Computed values

Within a relaxation time of 10 fs in r²SCAN with spin-orbit coupling, Li$_3$AlP$_2$ (space group No. 115) (temperature: 600, doping: 20) is found to have a peak power factor with electrons at 600 K for 10 fs of 24.7 μW/(cm K²) and a peak power factor with holes at 600 K for 10 fs of 39.3 μW/(cm K²).
Within a relaxation time of 10 fs in r²SCAN with spin-orbit coupling, Nd3LuN4 (space group P4/mmm) (temperature: 600, doping: 20) is found to have a peak power factor with electrons at 600 K for 10 fs of 19.5 μW/(cm K²) and a peak power factor with holes at 600 K for 10 fs of 71.0 μW/(cm K²).
Within a relaxation time of 10 fs in r²SCAN with spin-orbit coupling, Li3TlTiSe4 (space group R3m) (temperature: 600, doping: 21) is found to have a peak power factor with electrons at 600 K for 10 fs of 29.7 μW/(cm K²) and a peak power factor with holes at 600 K for 10 fs of 37.0 μW/(cm K²).
SrSiH$_6$ (space group No. 166) (temperature: 600, doping: 21) was studied in a relaxation time of 10 fs in r²SCAN with spin-orbit coupling, where its peak power factor with electrons at 600 K for 10 fs equals 7.4 μW/(cm K²) and its peak power factor with holes at 600 K for 10 fs equals 98.8 μW/(cm K²).
Na$_2$AuBi (space group No. 63) (temperature: 600, doping: 19) was studied in a relaxation time of 10 fs in r²SCAN with spin-orbit coupling, where its peak power factor with electrons at 600 K for 10 fs equals 24.8 μW/(cm K²) and its peak power factor with holes at 600 K for 10 fs equals 43.9 μW/(cm K²).
Within a relaxation time of 10 fs in r²SCAN with spin-orbit coupling, KLi3TiSe4 (space group P-43m) (temperature: 600, doping: 21) is found to have a peak power factor with electrons at 600 K for 10 fs of 23.4 μW/(cm K²) and a peak power factor with holes at 600 K for 10 fs of 28.1 μW/(cm K²).
PtUO$_4$ (space group No. 12) (temperature: 600, doping: 20) was studied in a relaxation time of 10 fs in r²SCAN with spin-orbit coupling, where its peak power factor with electrons at 600 K for 10 fs equals 13.3 μW/(cm K²) and its peak power factor with holes at 600 K for 10 fs equals 45.1 μW/(cm K²).